DFT results

When monoclinic GeVMoO₆ in Pc is calculated with r2SCAN+U and HSE06, the highest polar LO phonon frequency is 791 cm^-1.

We ran DFT-r2SCAN on monoclinic calcium heptafluorotantalate in P2₁/m and found that its highest polar LO phonon frequency is 669 cm^-1.

When orthorhombic La₃GaO₆ in Cmc2₁ is calculated with DFT-r2SCAN, the highest polar LO phonon frequency is 644 cm^-1.

We ran r2SCAN+U and HSE06 on monoclinic Ca₂VWO₆ in P2₁/c and found that its highest polar LO phonon frequency is 715 cm^-1.

We ran DFT-r2SCAN on Ba2ZnO3 in C2/c and found that its highest polar LO phonon frequency is 615 cm^-1.

When monoclinic Sr₂Pd₃O₈ in C2/m is calculated with DFT-r2SCAN, the highest polar LO phonon frequency is 655 cm^-1.

When Zr2Ni2AlSb in I-42d is calculated with DFT-r2SCAN, the highest polar LO phonon frequency is 312 cm^-1.

When CaHfGeO5 in C2/c is calculated with DFT-r2SCAN (remark: has imaginary modes), the highest polar LO phonon frequency is 843 cm^-1.

When triclinic NbSbF₁₀ in P1̄ is calculated with r2SCAN and r2SCAN+rVV10, the highest polar LO phonon frequency is 780 cm^-1.

We ran DFT-r2SCAN on ScIn(PO4)2 in I-4m2 and found that its highest polar LO phonon frequency is 1193 cm^-1.

When trigonal InGaVF₆ in P312 is calculated with r2SCAN+U and HSE06, the highest polar LO phonon frequency is 520 cm^-1.

We ran r2SCAN+U and HSE06 on CaCoP2O7 in P-1 and found that its highest polar LO phonon frequency is 1242 cm^-1.

When monoclinic Ba₂ZnSbAs in P2₁/m is calculated with r2SCAN and r2SCAN+rVV10, the highest polar LO phonon frequency is 267 cm^-1.

We ran DFT-r2SCAN on tetragonal Zn₃BeSe₄ in I4̄2m and found that its highest polar LO phonon frequency is 487 cm^-1.

When WCl4 in P-1 is calculated with r2SCAN+U+rVV10 and HSE06, the highest polar LO phonon frequency is 395 cm^-1.

When trigonal strontium zinc oxide in P3₁21 is calculated with DFT-r2SCAN, the highest polar LO phonon frequency is 644 cm^-1.